{"formula": "Hg1 Mg1 Sn1", "sg": "P4mm", "xc": "DFT-r2SCAN", "net magnetization [μ_B/atom]": 0.00}
{"formula": "As2 Fe2 Na1", "sg": "I4/mmm", "xc": "DFT-r2SCAN", "net magnetization [μ_B/atom]": 0.00}